Simulation summary

Crystal  Symmetry  Theory  Remark  B/G ratio  Longitudinal sound velocity [km s⁻¹]  Shear wave velocity [km s⁻¹]  Debye-averaged speed of sound [km s⁻¹]  θ_Debye [K]  Minimum lattice contribution to the thermal conductivity [W/(m·K)]
Cu3PdTi8  P4/mmm, #123  r2SCAN  metallic, and in good metals electrons carry most of the heat  2.31  5.98  3.14  3.51  420  1.1
Au2CrPd9  P4/mmm, #123  r2SCAN  metallic, and in good metals electrons carry most of the heat  3.58  4.33  1.96  2.21  265  0.75
Al4Au3Ba2Ga  P-4m2, #115  r2SCAN  metallic, and in good metals electrons carry most of the heat  2.49  3.74  1.91  2.15  226  0.53
CrFe2Se4  P-1, #2  r2SCAN  -  1.88  4.06  2.26  2.52  278  0.65
Ag2Ge2Pr  I4/mmm, #139  r2SCAN  metallic, and in good metals electrons carry most of the heat  1.87  4.35  2.43  2.71  294  0.68
BaP2Rh4  P42/mnm, #136  r2SCAN  metallic, and in good metals electrons carry most of the heat  3.38  4.94  2.28  2.56  301  0.82
Co3Hf2Sn2  R3m, #160  r2SCAN  metallic, and in good metals electrons carry most of the heat  1.84  4.79  2.69  2.99  350  0.87
BaAgF4  Cmcm  r2SCAN  metallic, and in good metals electrons carry most of the heat  3.05  3.21  1.53  1.72  200  0.53